Formula, Case, Functional, Remark, Result
"bare Si(100), with buckled dimers (p(2×2))", "reaction GaMe3 → GaMe2* + Me* (dissociative adsorption), simulation box cross-sectional area: 1.18 nm2", r2SCAN+rVV10, not checked against measurements, reactant adsorption energy (negative if bound) -0.55 eV; relative energy of the product (non-interacting reactants taken as zero) -2.95 eV
the reaction Al(CH3CH(CH2)CH3)2(Me-amd)* → Al(CH3CH(CH2)CH3)(Me-amd)* + CH3CH(CH2)CH3* on Al/Sc-terminated Al3Sc(111), "Me-amd: N,N'-dimethylacetamidinate", RPBE//rev-vdW-DF2, this method puts whole depositions too far uphill, "energy change of the surface reaction, each species adsorbed on its own -0.49 eV"
dissociation of adsorbed MoO₂Br₂ into adsorbed MoOBr₂ and O on O-precovered Mo(110) (6.2 O atoms per nm²), slab area 1.12 × 10⁻¹⁴ cm² per cell, harmonic transition-state theory on r2SCAN+rVV10//rev-vdW-DF2, "the same calculation in rev-vdW-DF2 missed its lab check on clean surfaces' barriers; the layer rearranges into a higher form than its reference, and a lower one may exist; may be too fast, as any rise to the separated fragments isn't counted", "log10(reaction probability per collision from the gas) at 300 °C, site blocking by the layer ignored 0.0"
a-InGaZnO₄ (cooling rate 3 K/ps), "O atom (bonded to 2 Ga and 1 Zn; 3.73 Å from the defect) at interstitial H (charge -1; as H on metal; nearest metals In at 1.8 Å, Ga at 1.9 Å, Ga at 2.5 Å, Ga at 2.8 Å and In at 3.8 Å)", LAK on r2SCAN geometries, such values missed their lab check; a learned potential made the glass; usually not the lowest form at this charge; includes a lasting rearrangement of the glass, C_Q (e²qQ/h) of ¹⁷O 2.95 MHz